Calculated properties

Crystal	Space group	Method	Computed smallest direct gap [eV]
Be2HgZnS4	Cm	HSEsol	2.738